| Compound | Symmetry | System | Theory | Remark | ¹³C isotropic hyperfine parameter a_iso [MHz] | Dipolar part of the ¹³C hyperfine interaction, (A∥ − A_iso)/2 [MHz] |
|---|---|---|---|---|---|---|
| 4H-SiC | P63mc | Cl on C's site next to P on Si's site, 4H polytype, charge +1, spin 1/2, on the hexagonal site of C and the hexagonal site of Si, about Cs symmetry, nucleus: C with 4 Si at 1.88 to 1.90 Å, 4.4 Å from the atom with the most spin | r2SCAN on HSE06 geometries | in a test radical the isotropic part was over 25% off the all-electron value | 23.6 | 1.44 |